compound & space group & system & theory & remark & result & experiment \\
\hline
Ta5BGe3 & #193 & - & r2SCAN & - & lattice constant a 7.682 angstrom; c-axis length 5.333 angstrom & - \\
Sb6Se2Te7 & #1 & Bi_Sb center (site 6 of 6), sublattice concentration 1/12 & rVV10 & - & lattice constant a 4.339 angstrom; lattice constant b 10.44 angstrom; c-axis length 11.49 angstrom; average of the 6 shortest interatomic distances from the doping site 3.170 angstrom; relative change in volume per atom 0.500 % & - \\
RbMo3S3 & P63/m & K substitutional on Rb, 1 in 4 & r2SCAN & - & lattice constant a 9.046 angstrom; c-axis length 4.424 angstrom; average of the 12 shortest interatomic distances from the doping site 3.585 angstrom; relative change in volume per atom -1.151 % & - \\
cadmium diarsenide (CdAs2) & #98 & Pt_Cd center, sublattice concentration 1/8 & r2SCAN & - & lattice constant a 7.988 angstrom; c-axis length 4.690 angstrom; average of the 4 shortest interatomic distances from the doping site 2.478 angstrom; relative change in volume per atom -1.919 % & - \\
Au5Ag6Sn & #71 & - & r2SCAN & - & lattice constant a 4.063 angstrom; lattice constant b 8.488 angstrom; c-axis length 12.41 angstrom; density 13.59 g/cm3; mean nearest-neighbour distance 2.885 angstrom; minimum atomic pair distance r_min 2.872 angstrom & - \\
Ca2Cu3Ge & #194 & - & r2SCAN & - & lattice constant a 5.341 angstrom; c-axis length 8.450 angstrom & - \\
Ag4Sn2Se5 & P-1 & P substituting for Se (next to 6 Sn), 1 in 15 & r2SCAN & - & lattice constant a 4.155 angstrom; lattice constant b 4.147 angstrom; c-axis length 18.42 angstrom; average of the 6 shortest interatomic distances from the doping site 2.832 angstrom; relative change in volume per atom -1.859 % & - \\
K5LiSb2 & R-3m & - & r2SCAN & - & lattice constant a 5.988 angstrom; c-axis length 29.27 angstrom; density 2.444 g/cm3; mean nearest-neighbour distance 3.250 angstrom; minimum atomic pair distance r_min 2.630 angstrom & - \\
TaMoN & #129 & - & r2SCAN & - & lattice constant a 3.077 angstrom; c-axis length 7.816 angstrom & a = 3.081, c = 7.8 Å (Z phase, filled θ-CuTi type) \\
PbSn2SSe2 & #139 & - & r2SCAN & - & lattice constant a 4.242 angstrom; c-axis length 18.00 angstrom & - \\
2H-tin(IV) sulfide & #164 & Sn-site vanadium, sublattice concentration 1/9 & r²SCAN+D3(BJ) & - & lattice constant a 3.635 angstrom; c-axis length 5.888 angstrom; average of the 6 shortest interatomic distances from the doping site 2.428 angstrom; relative change in volume per atom -2.078 % & - \\
Li2InGaS4 & #82 & Sn_In center, sublattice concentration 1/4 & r2SCAN & - & lattice constant a 5.652 angstrom; c-axis length 10.84 angstrom; average of the 4 shortest interatomic distances from the doping site 2.585 angstrom; relative change in volume per atom 1.143 % & - \\
Fe11Si5 & #221 & Mn_Fe center (next to 3 Fe and 5 Si), sublattice concentration 1/22 & PBEsol & - & lattice constant a 5.504 angstrom; average of the 8 shortest interatomic distances from the doping site 2.393 angstrom; relative change in volume per atom 0.112 % & - \\
D022 tantalum trialuminide & #139 & Be_Al center (site 1 of 2), 16.7% Be doping & r2SCAN & - & lattice constant a 3.756 angstrom; c-axis length 8.524 angstrom; average of the 12 shortest interatomic distances from the doping site 2.774 angstrom; relative change in volume per atom -3.900 % & - \\
cadmium germanium phosphide chalcopyrite & - & Pd_Ge center, 10% Pd doping & r2SCAN & - & lattice constant a 5.699 angstrom; c-axis length 11.04 angstrom; average of the 4 shortest interatomic distances from the doping site 2.328 angstrom; relative change in volume per atom -0.190 % & - \\
Pd3AuCu2Sn8 & #6 & - & r2SCAN & doubtful: the k-mesh, or the interpolation on it, may be too coarse & lattice constant a 7.558 angstrom; lattice constant b 4.309 angstrom & - \\
MnNi6Sb & #187 & Ag_Ni center (site 2 of 2), sublattice concentration 1/18 & PBEsol & not the ground state & lattice constant a 5.133 angstrom; c-axis length 4.160 angstrom; average of the 12 shortest interatomic distances from the doping site 2.619 angstrom; relative change in volume per atom 2.728 % & - \\
Cu2ZnGeTe4 & I-42m & Pd substituting for Cu, 1 in 10 & r2SCAN & - & lattice constant a 6.034 angstrom; c-axis length 12.00 angstrom; average of the 4 shortest interatomic distances from the doping site 2.603 angstrom; relative change in volume per atom 0.270 % & - \\
BaAg2GaSn & #129 & Mg_Sn center, 12.5% Mg doping & r2SCAN & - & lattice constant a 4.768 angstrom; c-axis length 11.00 angstrom; average of the 4 shortest interatomic distances from the doping site 2.903 angstrom; relative change in volume per atom -0.622 % & - \\
Cd7ZnS2Se6 & #6 & As_S center (next to 3 Cd and 1 Zn), sublattice concentration 1/4 & r2SCAN & - & lattice constant a 7.328 angstrom; lattice constant b 4.261 angstrom; c-axis length 14.22 angstrom; average of the 4 shortest interatomic distances from the doping site 2.554 angstrom; relative change in volume per atom 0.725 % & - \\
Hg5ZnSeTe5 & #1 & Sb_Te center (site 4 of 5), sublattice concentration 1/15 & r2SCAN & - & lattice constant a 4.531 angstrom; lattice constant b 9.089 angstrom; c-axis length 10.19 angstrom; average of the 4 shortest interatomic distances from the doping site 2.689 angstrom; relative change in volume per atom -0.303 % & - \\
MgLa2Rh3Ge4 & P-4m2 & K substituting for La, 1 in 8 & r2SCAN & - & lattice constant a 4.317 angstrom; c-axis length 10.45 angstrom; average of the 17 shortest interatomic distances from the doping site 3.383 angstrom; relative change in volume per atom 0.179 % & - \\
K3TaSe2Po2 & #42 & W_Ta center, sublattice concentration 1/4 & r2SCAN & - & lattice constant a 11.16 angstrom; lattice constant b 12.45 angstrom; c-axis length 8.700 angstrom; average of the 2 shortest interatomic distances from the doping site 2.338 angstrom; relative change in volume per atom -0.431 % & - \\
TiTa4NbC6 & #156 & - & r2SCAN & - & lattice constant a 3.145 angstrom; c-axis length 15.38 angstrom & - \\